Simulation summary

Within PET-MAD-S 1.6 (machine-learned potential), SrPb2Te2Se (space group Immm) is found to have a shear modulus (Hill average) of 22.02 GPa, a Young's modulus (Hill average) of 56.22 GPa, a highest zone-centre vibration of the computed cell of 132.3 cm⁻¹, an energy of mixing from SrPb2Te3 and SrPb2Se3 in the Immm structure of 14.88 meV/atom, a Poisson's ratio (Hill average) of 0.277 and a longitudinal speed of sound in a polycrystal of 3.230 km/s. Within BEEF-vdW, CsB2TaO6 (space group Pmn2_1) is found to have a calculated widest gap near the Fermi level of 3.552 eV and a calculated gap between filled and empty levels of 3.552 eV. the FeAsSe(001) surface (space group P2_1/c) (10.8 Å thick layer) was studied in r²SCAN+rVV10 (remark: doubtful: it includes the strain energy of another functional's geometry), where its surface energy equals 1.09 J/m². the RbCl2(100) surface (space group I4/mmm) (4.5 Å thick layer) was studied in HSE06, where its surface energy equals 0.19 J/m².